Computed values

InAlBP3 (space group Cm) / PBEsol (remark: without LO-TO splitting) / top zone-centre optical mode 685 cm^-1
NbHfN<sub>2</sub> (space group Pmma) / PET-OMat-S (machine-learned potential) (remark: without LO-TO splitting) / top zone-centre optical mode 631 cm^-1
Al<sub>2</sub>InNAs<sub>2</sub> (space group Imm2), -2.25% (100) biaxial strain, out-of-plane dimension fixed / HSE06 (remark: without LO-TO splitting) / top zone-centre optical mode 766 cm^-1
ScTeH (space group P-6m2) / PBE0 (remark: without LO-TO splitting) / top zone-centre optical mode 807 cm^-1
Y<sub>2</sub>C<sub>3</sub>N<sub>6</sub> (space group C2/m) / PET-OMAD-S (machine-learned potential) (remark: without LO-TO splitting) / top zone-centre optical mode 2086 cm^-1
SOCl<sub>2</sub> (space group P2<sub>1</sub>/m) / HSE06+D3(BJ) (remark: without LO-TO splitting) / top zone-centre optical mode 1273 cm^-1
MgRb<sub>2</sub>SiS<sub>4</sub> (space group I-42m) / PBEsol (remark: without LO-TO splitting) / top zone-centre optical mode 502 cm^-1
CsAg2Cl2I (space group P21/m) / MACE-MPA-0 (machine-learned potential) (remark: without LO-TO splitting) / top zone-centre optical mode 187 cm^-1